Calculated properties

[SevenNet-l3i5 (machine-learned potential)] HfZrCSi [Pm]: θD from the mean sound velocity = 429.1 K
[PET-OMat-S (machine-learned potential)] intermetallic TaCoMo [Imma], m/n superlattice, m = 1, n = 1: θD from the mean sound velocity = 338.9 K